First-principles data

RbSrMnCl5 (space group C2/c) by r2SCAN+U+rVV10 => mean atoms-in-molecules (AIM) basin volume for Rb 29.5 Å^3, mean atoms-in-molecules (AIM) basin volume for Sr 18.8 Å^3, mean atoms-in-molecules (AIM) basin volume for Mn 14.4 Å^3, mean atoms-in-molecules (AIM) basin volume for Cl 37.7 Å^3
Mg2Pd3Si (space group Cmmm) by r2SCAN => mean atoms-in-molecules (AIM) basin volume for Mg 5.5 Å^3, mean atoms-in-molecules (AIM) basin volume for Pd 22.2 Å^3, mean atoms-in-molecules (AIM) basin volume for Si 12.6 Å^3
RaSr3Br8 (space group I4/mmm) by r2SCAN+rVV10 => mean atoms-in-molecules (AIM) basin volume for Ra 30.6 Å^3, mean atoms-in-molecules (AIM) basin volume for Sr 20.0 Å^3, mean atoms-in-molecules (AIM) basin volume for Br 39.2 Å^3
LaInSn2Cl8 (space group P-1) by r2SCAN+rVV10 => mean atoms-in-molecules (AIM) basin volume for La 21.2 Å^3, mean atoms-in-molecules (AIM) basin volume for In 31.6 Å^3, mean atoms-in-molecules (AIM) basin volume for Sn 25.6 Å^3, mean atoms-in-molecules (AIM) basin volume for Cl 32.8 Å^3